Interstitial C next to interstitial C in C [Fd-3m] was studied in HSE, where its pairing energy (positive means attraction) for C(i) (q = 0) + C(i) (q = +1) ⇌ (C(i)-C(i)) (q = +1) equals 6.23 eV, its pairing energy (positive means attraction) for C(i) (q = 0) + C(i) (q = 0) ⇌ (C(i)-C(i)) (q = 0) equals 7.01 eV and its pairing energy (positive means attraction) for C(i) (q = -1) + C(i) (q = 0) ⇌ (C(i)-C(i)) (q = -1) equals 6.45 eV. Within HSE, the Sr–Sn complex (SrHf–SnHf) in baddeleyite-type HfO2 is found to have a pairing energy (positive means attraction) for Sn(Hf) (q = 0) + Sr(Hf) (q = -2) ⇌ (Sn(Hf)-Sr(Hf)) (q = -2) of 0.20 eV. The S–C complex (SSi–CSi) in diamond cubic Si was studied in HSE, where its pairing energy (positive means attraction) for Fermi energy at the valence band edge equals 0.11 eV, its pairing energy (positive means attraction) for Fermi energy at mid-gap equals 0.81 eV, its pairing energy (positive means attraction) for Fermi energy at the conduction band edge equals 1.14 eV and its pairing energy (positive means attraction) for neutral defects equals 1.14 eV. C on B's site next to S on N's site in BN [F-43m] was studied in HSE (remark: C_B–S_N(0) can rearrange into a lower defect; C_B–S_N can rearrange into a lower defect), where its pairing energy (positive means attraction) for C(B) (q = -1) + S(N) (q = +1) ⇌ (C(B)-S(N)) (q = 0) equals 1.54 eV. Within HSE, Si on C's site next to interstitial N in 4H-SiC [P63mc] (remark: Si_C–N_i(+3) can rearrange into a lower defect; Si_C–N_i can rearrange into a lower defect; N_i can rearrange into a lower defect) is found to have a pairing energy (positive means attraction) for Si(C) (q = +1) + N(i) (q = +2) ⇌ (Si(C)-N(i)) (q = +3) of 2.98 eV. Within HSE, Ti on In's site next to a vacancy of In in bixbyite In2O3 [Ia-3] (remark: the host may rearrange around Ti_In–v_In(+1)) is found to have a pairing energy (positive means attraction) for Fermi energy at mid-gap of 0.57 eV. The Li–Zn complex (Li(i)–Zn(Ga)) in cubic GaAs was studied in r²SCAN, where its pairing energy (positive means attraction) for Zn(Ga) (q = -1) + Li(i) (q = +1) ⇌ (Zn(Ga)-Li(i)) (q = 0) equals 0.35 eV. Within HSE, the Mg–Cl complex (MgZr–ClO) in m-ZrO2 (remark: the host may rearrange around Cl_O(+3)) is found to have a pairing energy (positive means attraction) for Cl(O) (q = +3) + Mg(Zr) (q = 0) ⇌ (Cl(O)-Mg(Zr)) (q = +3) of 1.56 eV.